Simulation summary

compound  case  theory  remark  shortest bond from adsorbate Mg to surface Ti [Å]  shortest bond from adsorbate Mg to surface Si [Å]  shortest bond from adsorbate C to surface Ti [Å]  shortest bond from adsorbate H to surface Ti [Å]  largest change in Mg-C bond length on adsorption [Å]  largest change in C-C bond length on adsorption [Å]
MgCp2 adsorbed on bare C54-TiSi2(001)  molecularly adsorbed at 0.64 per nm²  r2SCAN+rVV10  partly dissociated, with a bond stretched by over 18%; the thin slab distorts; the surface is metastable, as it has a lower form  3.24  2.87  2.40  2.20  0.976  -0.024